First-principles data

HSE06 hybrid DFT gives Lu4NO3 [Pm-3m] a DOS near EF (about ±0.4 eV) of 0.269 states/eV per atom.
vdW-DF-cx predicts that the (100) surface of MoAl [P4/nmm] (6.4 Å film) has a DOS near EF (about ±0.2 eV) of 0.906 states/eV per atom.
DFT (PBEsol) predicts that Ir incorporated on the Pt sublattice (site 4 of 4) in CuPt9Sn2 [P4/mmm] (1/18 substitution) has a substitution energy of 0.68 eV.
HSE06 hybrid DFT predicts that Ti4Ru5Al [P4/mmm] has a DOS near EF (about ±0.2 eV) of 0.180 states/eV per atom.